Computed values

willemite-II Si3N4 (I-43d), +1.5% uniaxial strain along [001] / GFN1-xTB (tight binding) / strain energy 1.432 meV/atom / uniaxial stress (tension positive) 2.969 GPa
trigonal Ga5AlN6 (No. 156), +1% uniaxial deformation along [11-20], cell otherwise fixed / GFN1-xTB (tight binding) / strain energy 0.694 meV/atom / uniaxial stress (tension positive) 1.714 GPa